DFT results

At the DFT (r2SCAN) level, an O atom (neighbours Ga at 1.80 Å (which has 4 O), Ga at 1.90 Å (5 O), Zn at 1.93 Å (4 O); 3.62 Å from the defect) at an O vacancy holding one H (charge -1; as H on metal; the missing O was bonded to 2 In, 1 Ga and 1 Zn; nearest metals In at 2.1 Å, Ga at 2.1 Å, Zn at 2.2 Å, In at 2.3 Å and Zn at 3.3 Å) in amorphous InGaZnO4 (remark: such values missed their lab check; a learned potential made the glass; it may ionize in a larger cell; metals trap two of the electrons, and in HSE06 such forms are almost never as stable as charge +1) shows a ¹⁷O quadrupolar coupling constant C_Q of 5.27 MHz and a η (EFG) of 0.36.